Simulation summary

tetragonal ordered Hf0.5Zr0.5Ir3 (P4/mmm) | r²SCAN | formation energy: -0.82 eV/atom
tetragonal yttrium ruthenium aluminum carbide (Y2RuAlC) (P4/mmm) | r²SCAN | field gradient Vzz (Al): -1.23 ×10²¹ V/m² | field gradient's asymmetry (Al): 0.00 | quadrupole coupling size (Al): 4.34 MHz | highest NQR line (Al): 1.30 MHz | field gradient Vzz (C): -3.25 ×10²¹ V/m² | field gradient's asymmetry (C): 0.00
monoclinic zirconium copper silicide (Zr2CuSi2) (C2/m) | r²SCAN | resistivity times mean free path along worst axis: 23.7 ×10⁻¹⁶ Ω m²
Mg2MnTa2O8 (C2/c) | r2SCAN+U | bulk modulus: 146 GPa
RbAcSe2 (R-3m) | r2SCAN+rVV10 shifted to the HSE06 gap | refractive index at 589 nm (across c): 2.30 | refractive index at 589 nm (along c): 2.18
orthorhombic LaIn6Sn intermetallic (Cmmm) | r²SCAN | states at the Fermi level: 0.51 per eV per atom
orthorhombic barium gallium selenide (Ba5Ga2Se8) (Cmce) | r2SCAN+rVV10 shifted to the HSE06 gap | refractive index at long wavelengths: 2.39 | electronic permittivity: 5.70 | refractive index at 589 nm: 2.53 | birefringence at long wavelengths: 0.049 | birefringence at 589 nm: 0.059 | Abbe number: 12
tetragonal PdAu6Zn intermetallic (I4/mmm) | r²SCAN | states at the Fermi level per eV per atom of its element (Pd 4d): 0.25 | states at the Fermi level per eV per atom of its element (Au 5d): 0.096 | states at the Fermi level per eV per atom of its element (Zn 3d): 0.007
tetragonal FeIrAl2 intermetallic (P4/mmm) | r²SCAN | absorption of a small sphere in water (400 to 700 nm): 16 μm²/μm³ | absorption of a small sphere in water (700 to 1350 nm): 4.3 μm²/μm³
Mg3Pd2Ag2 (C2/m) | r²SCAN | mean Bader basin volume (Mg): 5.9 Å³ | mean Bader basin volume (Pd): 26.2 Å³ | mean Bader basin volume (Ag): 23.1 Å³
tetragonal GaPO4 (I-4) | r²SCAN | bulk modulus: 26 GPa
rhombohedral silver indium tin selenide (AgIn3Sn2Se8) (R3m) | r2SCAN+rVV10 | plasma frequency: 2.14 eV | rms Fermi velocity: 5.07 ×10⁵ m/s | resistivity times mean free path: 56.0 ×10⁻¹⁶ Ω m² | lowest plasma frequency: 1.76 eV | highest plasma frequency: 2.31 eV | resistivity times mean free path along best axis: 48.1 ×10⁻¹⁶ Ω m²